First-principles data

r²SCAN run on α-Al2O3 in R-3c, interstitial C, charge 0, C1 symmetry, local vibrational mode: the highest of 2, mainly a stretch of O-C (remark: its lab check passed, but had no case like this) finished: harmonic isotopic shift Δν relative to ¹²C on ¹³C labeling of the defect's C atom = -29.3 cm-1, ¹⁶O → ¹⁸O isotope shift of the harmonic frequency for an O atom 1.31 Å from the defect C atom = -34.1 cm-1
PBE0-D3(BJ)//ωB97X-D3(BJ) run on gas-phase abstraction Cu(iPr-amd) + CH3 → Cu(CH3CH(CH2)NC(CH3)NCH(CH3)CH3) + CH4, iPr-amd: N,N'-diisopropylacetamidinate (remark: the same calculation in ωB97M-V missed its lab check on activation energies) finished: ΔH‡(298 K) relative to separated reactants on the doublet surface = 13.0 kJ/mol
HSE06-D3(BJ)//r2SCAN+rVV10 run on silanol-terminated alpha-quartz SiO2 (0001) surface, 9.7 OH nm⁻², all geminal, etch step (*O)2SiF(OH) + HF(g) + H2O(g) → (*O)SiF2(OH) + *OH + H2O(g) (HF breaking the Si-O back bond, with H2O as the proton's relay), 1.44 nm² cell (remark: not checked against measurements; a better way to the gas may need less) finished: desorption energy of the volatile product = 0.59 eV
HSE06 ΔSCF on r2SCAN geometries run on diamond cubic Si in Fd-3m, Ge on Si's site next to a vacancy of Si, charge +2, atom: Si with 3 Si at 2.35 to 2.38 Å and 1 Ge at 2.41 Å, 2.4 Å from the defect (remark: such values missed their lab check; one k-point can split like atoms by about 0.3 eV; the frozen core may make Si's shifts 10 to 20% too large) finished: Si 2p BE shift vs. pristine crystal = 0.55 eV
r²SCAN run on non-crystalline In–Ga–Zn oxide with [In]:[Ga]:[Zn] = 3:1:2, O atom (bonded to 2 In, 1 Ga and 1 Zn; to 1 In, 1 Ga and 1 Zn without the defect; 3.10 Å from the defect) at an O vacancy (charge 0; the missing O was bonded to 2 In and 1 Ga; nearest metals In at 1.5 Å, In at 1.6 Å, Ga at 2.9 Å, Ga at 3.1 Å and In at 3.4 Å) (remark: such values missed their lab check; a learned potential made the glass; it may ionize in a larger cell; includes a lasting rearrangement of the glass) finished: ¹⁷O quadrupolar coupling constant C_Q = 2.18 MHz, quadrupolar asymmetry parameter η_Q = 0.44
ωB97M(2)//PBE0-D3(BJ) run on gas-phase reaction BH2(tBu) → BH3 + Me2C=CH2 (remark: the same calculation in ωB97M-V missed its lab check; the saddle lies below the separated products) finished: enthalpy of activation at 298 K (one step) = 75.8 kJ/mol
rev-vdW-DF2 run on substitutional Ga impurity at a lattice site 2.1 Å beneath the (110) surface of Mo finished: Ga height above the topmost atoms of the clean surface = -2.14 angstrom, Ga off-centering distance = 0.02 angstrom, minimum Ga–Mo interatomic distance = 2.73 angstrom, Bader charge of the gallium atom = -0.12 e, maximum host-atom displacement = 0.09 angstrom
HSE06 ΔSCF on r2SCAN+rVV10 geometries run on Ge(100)(2×1) with 0.5 ML OH and 0.5 ML H paired on each dimer, with OH confined to one side of the row, surface O atom (bonded to Ge, and to Hf of the adsorbate; 0.1 Å above the adsorbate-free surface's top heavy atom) beside the adsorbed product of the step O-H* + HfCl4 → O-HfCl3* + HCl, coverage 0.78 per nm² (remark: its lab check passed, but had no case like this; the product may have lower forms) finished: O 1s binding energy (referenced to the vacuum level of the adsorbate-free surface, calibrated to one measured line) = 535.12 eV